{"formula": "Ti2N", "sg": "P4_2/mnm", "case": "Ir diffusion by exchange with a vacancy, on the Ti sublattice, in a pair with one Ti vacancy", "xc": "PBEsol on r²SCAN geometries", "remark": "not checked against measurements", "Eb(solute–vacancy), with Eb > 0 for attraction [eV]": 0.57}
{"formula": "Al diffusion along the Σ3 (110) twist grain boundary in bcc Mo", "xc": "GGA-PBEsol", "remark": "the same calculation in r2SCAN missed its lab check", "migration energy of the substitutional aluminum–molybdenum vacancy complex along [1-12] [eV]": 1.28, "migration energy of the substitutional aluminum–molybdenum vacancy complex along [1-1-1] [eV]": 1.09}
{"formula": "the gas-phase protolysis PtF6 + HBr → PtBrF5 + HF", "xc": "CCSD(T)//ωB97X-D3(BJ)", "remark": "the same calculation in ωB97M-V missed its lab check on activation energies; strong spin-orbit coupling is left out; its basis overbinds saddles with such heavy atoms, so the barrier is probably too low", "enthalpy of the activated complex at 298 K relative to the separated-reactant asymptote (triplet route, elementary step 2 of 2) [kJ/mol]": -73.7}
{"formula": "reaction Ni(CH2CHCH2)(Cp)* → Ni(Cp)* + CH2CHCH2* on Ni-terminated δ-Ni2Si(100) (axes b < a < c) precovered with 2.9 N(CH3)2 per nm²", "case": "lateral cell area: 1.05 nm²", "xc": "harmonic transition-state theory on rev-vdW-DF2", "remark": "this method missed its lab check on clean surfaces' barriers; the layer rearranges into a higher form than its reference, and a lower one may exist; an adsorbate's ring lies on the surface, and has nearly left its metal; the surface itself rearranges; may be too fast, as any rise to the separated fragments isn't counted", "decadic logarithm of the forward rate coefficient in s⁻¹ at 200 °C": 5.7, "decadic logarithm of the forward rate coefficient in s⁻¹ at 300 °C": 7.1, "decadic logarithm of the forward rate coefficient in s⁻¹ at 400 °C": 8.1}